I41/amd Sn(100) on Fm-3m ErSb(100); r2SCAN+rVV10; interfacial work of separation 0.804 J/m2; shortest distance across the interface 3.08 angstrom; contact potential difference (CPD) -0.0173 eV
Pt(100)/Ag3Sn(100) interface, lattice match 3; r2SCAN+rVV10; interfacial work of separation 3.48 J/m2; shortest distance across the interface 2.57 angstrom; contact potential difference (CPD) 1.19 eV
Au(110)/LaNbO4(010) interface; r2SCAN+rVV10 (remark: this method failed a lab check: work of separation); interfacial work of separation 0.684 J/m2
P63/mmc ScTe(10-10) on I4/mcm TlSe(100); r2SCAN+rVV10 (remark: this method failed a lab check: work of separation); interfacial work of separation 0.803 J/m2
Fm-3m HoN(100) on R-3 BaSnF6(11-20); r2SCAN+rVV10; interfacial work of separation 0.974 J/m2; shortest distance across the interface 2.15 angstrom; interface dipole potential -0.610 eV
KLaO2(10-14)/monoclinic BiVO4(010) interface; r2SCAN+rVV10; interfacial work of separation 1.04 J/m2; shortest distance across the interface 2.11 angstrom; interface dipole potential -2.49 eV
TeO3(10-11)/Si(111) interface; r2SCAN+rVV10; interfacial work of separation 4.31 J/m2; shortest distance across the interface 1.60 angstrom; interface dipole potential 1.89 eV
MnPt(001)/CrB4(101) interface; r2SCAN+rVV10; interfacial work of separation 3.55 J/m2; shortest distance across the interface 2.17 angstrom; contact potential difference (CPD) -0.620 eV